When K₂La₂Zr₃SnO₁₂ (I4mm) is calculated with PBE (remark: doubtful), the mh* (harmonic average over directions) is 1.394 m0.

When a neutral Cd-site vacancy (VCd) in Cd₂AsP₃ (C2) (24-atom cell, from the pure elements) is calculated with vdW-DF-C09 (remark: doubtful: it includes the strain energy of another functional's geometry), the energy of formation is 2.35 eV.

When Cd at the Ag position (CdAg) in LaAg₂ (Imma) (1 in 16) is calculated with RPBE+D3, the near-Fermi-level density of states (DOS, window half-width ≈ 0.4 eV) is 0.791 states/eV per atom.

We ran HSE06@PBE on an atomically thin sheet of SnPtS₄ (C2/m) (1 layer) and found that its theoretical minimum direct band gap is 2.576 eV.

We ran PBE on cubic Sc₃In and found that its near-Fermi-level density of states (DOS, window half-width ≈ 0.2 eV) is 1.774 states/eV per atom and its mean magnitude of the group velocity on the Fermi surface is 1.807 10⁵ m/s.

We ran PET-OMAD-S (machine-learned potential) on RuSeTe (Pmn2₁) and found that its VRH shear modulus G is 60.70 GPa, its aggregate Young's modulus Y (VRH) is 155.8 GPa, its VRH Poisson's ratio is 0.283, its polycrystalline P-wave velocity is 4.895 km s⁻¹, its transverse wave speed cT in a polycrystalline solid is 2.691 km s⁻¹ and its Debye temperature ΘD from the average sound velocity is 327.3 K.

We ran PBE on a Na3As-type Li₃P(112̄0) slab (6.3 Å film) and found that its γ_surf is 0.77 J/m^2.

When an InGaN₂(010) slab (Cm) (5.0 Å film) is calculated with PBEsol, the γ_surf is 1.65 J/m^2.

We ran LDA on a neutral In-on-Al antisite defect (InAl) in InGa₂AlP₄ (Amm2) (32-atom cell, from the pure elements) (remark: doubtful: it includes the strain energy of another functional's geometry) and found that its energy of formation is 0.67 eV.

When a neutral Al-site vacancy (VAl) in Sc₂GaAlO₆ (R3) (40-atom cell) is calculated with PBE, the net spin magnetic moment per cell is 3 μ_B and the maximum site-projected spin moment is 0.349 μ_B.

When Ga at the Si position (GaSi) (site 1 of 2) in LuSi₂NbO₈ (I4̄m2) (1 in 6) is calculated with r2SCAN (remark: doubtful), the net spin magnetic moment per cell is 0.999 μ_B.

When the (100) surface of CdZn2O3 (C2) (10.2 Å film) is calculated with PBE, the theoretical E_gap is 0.74 eV.